| Crystal | Symmetry | Theory | Theoretical direct bandgap Eg,dir (G0W0 with SOC) [eV] | Theoretical G₀W₀+SOC gap difference Eg(direct) − Eg(fundamental) [eV] |
|---|---|---|---|---|
| 2H-aluminum nitride | - | G0W0@r²SCAN | 6.37 | 0.00 |
| Sr2Bi2O5 | P21/m | G0W0@r²SCAN (with r²SCAN's spin-orbit coupling added) | 3.99 | 0.06 |
| lanthanum bismuth oxide La3BiO6 | #148 | G0W0@r²SCAN (with r²SCAN's spin-orbit coupling added) | 4.21 | 0.06 |
| pyrochlore yttrium zirconate | - | G0W0@r²SCAN (with r²SCAN's spin-orbit coupling added) | 4.96 | 0.02 |
| lanthanum magnesium titanium oxide La10MgTi7O30 | #143 | G0W0@r²SCAN (with r²SCAN's spin-orbit coupling added) | 4.57 | 0.05 |
| bismuth niobium oxide Bi4Nb2O11 | #2 | G0W0@r²SCAN (with r²SCAN's spin-orbit coupling added) | 3.73 | 0.01 |
| As2 Be1 Ge1 | #122 | G0W0@r²SCAN (with r²SCAN's spin-orbit coupling added) | 1.80 | 0.37 |
| Al2Sn2O7 | C2/c | G0W0@r²SCAN (with r²SCAN's spin-orbit coupling added) | 4.98 | 0.00 |
| magnesium tantalum oxide Mg2Ta2O7 | #12 | G0W0@r²SCAN (with r²SCAN's spin-orbit coupling added) | 6.77 | 0.20 |
| O6 Rb1 Sb1 Te1 | #149 | G0W0@r²SCAN (with r²SCAN's spin-orbit coupling added) | 5.83 | 0.13 |
| defect chalcopyrite CdAl2Te4 | I-4 | G0W0@r²SCAN (with r²SCAN's spin-orbit coupling added) | 2.74 | 0.00 |
| 3C-silicon carbide | #216 | G0W0@r²SCAN | 6.02 | 3.46 |